Computed values

gas-phase electron–YFCl2 collision process yielding the YFCl⁺ fragment ion, a neutral Cl atom and 2 free electrons
functional: PBE0-D3(BJ)//ωB97X-D3(BJ)
remark: not checked against measurements
minimum energy thermochemically required for the reaction at 0 K: 11.75 eV

the gas-phase ion-pair formation e⁻ + InH3(NH3) → InH2(NH3)⁺ + H⁻ + e⁻
functional: CCSD(T)//ωB97X-D3(BJ)
remark: not checked against measurements
minimum energy thermochemically required for the reaction at 0 K: 8.07 eV

gas-phase dissociative ionization e⁻ + Sn(OMe) → Sn + OCH3⁺ (rearranged) + 2 e⁻
functional: CCSD(T)//ωB97X-D3(BJ)
remark: not checked against measurements; an atom's spin-orbit lowering may be too small
minimum energy thermochemically required for the reaction at 0 K: 10.32 eV

gas-phase dissociative electron attachment e⁻ + guan → (CH3)2NCNCH(CH3)2⁻ + NiPr, parent molecule: the neutral radical of the N,N'-diisopropyl-2-dimethylamidoguanidinato ligand
functional: PBE0-D3(BJ)//ωB97X-D3(BJ)
remark: not checked against measurements
minimum energy thermochemically required for the reaction at 0 K: 2.44 eV